{"formula": "bare WC(0001), ending in W", "case": "MoCl5 adsorbed on a full inhibitor layer of aniline (bound by aniline → C6H6N* + ½ H2; 3.4 per nm²), less one molecule per cell,, 0.88 nm² periodic slab model", "xc": "transition-state theory on optB88-vdW//r²SCAN+rVV10", "remark": "not checked against measurements; with estimated vibrations", "Arrhenius activation energy of molecular desorption at 400 °C [eV]": 3.45, "base-10 logarithm of the rate constant for desorption of the intact molecule in s⁻¹ at 250 °C": -14.3, "base-10 logarithm of the rate constant for desorption of the intact molecule in s⁻¹ at 400 °C": -6.8, "base-10 logarithm of the rate constant for desorption of the intact molecule in s⁻¹ at 550 °C": -2.1}
{"formula": "amorphous InGaZnO_x (In/Ga/Zn molar ratio 2/1/1)", "case": "Ga atom (bonded to 6 O at 1.87 to 2.13 Å), non-defective cell, melt-quench realization 4", "xc": "r²SCAN", "remark": "such values missed their lab check; a learned potential made the glass", "gallium-71 quadrupolar coupling C_Q [MHz]": -15.9, "η (EFG)": 0.70}
{"formula": "the reaction CHCHCCHCHCHC* → CCHCHCHC* + C2H2* on Rh(111)", "xc": "optB88-vdW//rev-vdW-DF2", "remark": "the same calculation in rev-vdW-DF2 missed its lab check", "activation barrier relative to the adsorbed reactant [eV]": 1.10}
{"formula": "adsorbate-free Mo(110)", "case": "recoil ejection of Mo from the surface, topmost Mo, 10-fold coordinated to Mo atoms of the surface, recoiling along the outward normal with an initial 8.041 eV, lateral cell area 0.84 nm², 0 K, single MD trajectory", "xc": "r²SCAN molecular dynamics", "restoring force on the molybdenum atom at t = 14.4 fs [eV/Å]": 2.75, "restoring force on the molybdenum atom at t = 26.79 fs [eV/Å]": 2.40, "restoring force on the molybdenum atom at t = 43.26 fs [eV/Å]": 2.31, "restoring force on the molybdenum atom at t = 62.05 fs [eV/Å]": 2.06, "restoring force on the molybdenum atom at t = 80.08 fs [eV/Å]": 1.90, "restoring force on the molybdenum atom at t = 105.96 fs [eV/Å]": 1.46}
{"formula": "substitutional Nb–Te vacancy complex, with Nb at the Mo site, in freestanding monolayer 2H-MoTe2", "xc": "HSE06", "remark": "such sites, shapes and spins missed their lab check", "Nb–Te bond length to the nearest neighbor (q = -1) [Å]": 2.73, "Bader charge of the Nb atom in charge state -1 [e]": 1.12, "Nb–Te bond length to the nearest neighbor (q = -2) [Å]": 2.73, "Bader charge of the Nb atom in charge state -2 [e]": 1.10}
{"formula": "amorphous HfO2 film surface with an areal OH density of 6.7/nm²", "case": "reaction O-H* + Ta(NMe2)5 → O-Ta(NMe2)4* + HNMe2 (Ta(NMe2)5 = pentakis(dimethylamido)tantalum), 1.19 nm² periodic slab model", "xc": "r²SCAN+rVV10", "remark": "one patch of a glass that a learned potential made", "interatomic distance across the newly formed Ta–O bond in the relaxed product [Å]": 2.02}
{"formula": "F2 adsorbed on the clean, buckled-dimer Si(100)-p(2×2) surface", "case": "coverage 0.85 per nm², reacted: split into 2 × F (on Si), 1 F-F bond opened", "xc": "r²SCAN+rVV10", "remark": "this method missed its lab check", "reactive adsorption energy relative to the gas-phase molecule (negative = exothermic) [eV]": -9.72}
{"formula": "α-quartz silicon(IV) oxide", "sg": "P3_221", "case": "hydrogen interstitial next to a tin-for-silicon substitution, charge +1, atom: Sn with 4 O at 1.89 to 2.09 Å, part of the defect", "xc": "HSE06 ΔSCF on r²SCAN geometries", "remark": "such values missed their lab check, which had only other elements", "Sn 3d XPS chemical shift vs. Sn on the Si site (q = 0) [eV]": 1.66}
{"formula": "wurtzite-type GaN with lanthanum substituted on 16.7% of the cation sites", "case": "zero pressure, one Ga40La8N48 SQS, single-domain state", "xc": "HSE06", "remark": "not checked against measurements", "piezoelectric stress constant e33 [C/m2]": 0.90, "piezoelectric stress constant e31 [C/m2]": -0.51, "piezoelectric stress constant e15 [C/m2]": -0.42, "e31,f [C/m2]": -0.82}
{"formula": "gallium mononitride (GaN)", "sg": "P6_3mc", "case": "B4 structure, biaxial tension with εxx = εyy and σzz = 0, z ⊥ (11-20)", "xc": "r²SCAN", "strain energy Es at biaxial strain ε = 0.8% [meV atom⁻¹]": 1.7, "strain energy Es at biaxial strain ε = 2% [meV atom⁻¹]": 11.1, "strain energy Es at biaxial strain ε = 4% [meV atom⁻¹]": 44.2, "strain energy Es at biaxial strain ε = 6% [meV atom⁻¹]": 96.9, "strain energy Es at biaxial strain ε = 8% [meV atom⁻¹]": 167.4, "strain energy Es at biaxial strain ε = 10% [meV atom⁻¹]": 252.5}
{"formula": "initially bare Cu(100), after adsorbing 3.9 Cl per nm²", "case": "1.01 nm² cell", "xc": "r²SCAN+rVV10", "no. of broken back bonds (whole cell)": 0.0}
{"formula": "Ru(0001) (clean surface)", "case": "HfCl4 adsorbed on a full inhibitor layer of 2,2,6,6-tetramethyl-3,5-heptanedione (enol) (bound by Hthd → C11H19O2* + ½ H2; 1.9 per nm²), less one molecule per cell,, 1.57 nm² periodic slab model", "xc": "r²SCAN+rVV10", "remark": "not checked against measurements", "molecular ΔE_ads (negative for binding) [eV]": -3.04}